compound  space group  functional  result
CsTl(NO3)2  #25  r2SCAN meta-GGA  optical permittivity ε_opt 2.75; lowest Γ-point optical vibrational wavenumber -43 1/cm; top of the phonon spectrum at Γ with the LO–TO correction applied 1443 1/cm
N-phase sodium niobate  -  r2SCAN meta-GGA  optical permittivity ε_opt 4.78; lowest optic-mode frequency ω_opt,min 100 1/cm; top of the phonon spectrum at Γ with the LO–TO correction applied 916 1/cm; Na vibrational wavenumber (in phase with its own images) 188 1/cm